{"formula": "silver mercury indium sulfide AgHg₂InS₄", "sg": "I-42m", "case": "neutral Hg monovacancy (VHg), 32 atoms per supercell, pure elements as reference", "xc": "r2SCAN+D3(BJ)", "remark": "doubtful: it includes the strain energy of another functional's geometry", "ΔEf [eV]": 2.60}
{"formula": "Fe-Ir-Al compound FeIr₄Al₃", "sg": "P4/mmm", "case": "neutral Al monovacancy (VAl) (site 3 of 3), 32 atoms per supercell, pure elements as reference", "xc": "MACE-MPA-0 (machine-learned potential)", "ΔEf [eV]": 2.69}